Simulation summary

LDA predicts that the (001) rocksalt ScN surface (Fm-3m) (slab thickness = 4.5 Å) (remark: doubtful: it includes the strain energy of another functional's geometry) has a surface energy per unit area of 1.53 J m-2. PBEsol predicts that the (010) ZrHfO<sub>4</sub> surface (P2<sub>1</sub>/m) (slab thickness = 3.6 Å) has a surface energy per unit area of 0.99 J m-2. PBEsol predicts that the (001) alpha-cristobalite GeO<sub>2</sub> surface (slab thickness = 12.6 Å) has a surface energy per unit area of 1.54 J m-2. SevenNet-l3i5 (machine-learned potential) predicts that the (010) surface of M'-YTaO4 (P2/c) (11.1 Å film) has a surface energy per unit area of 0.58 J m-2.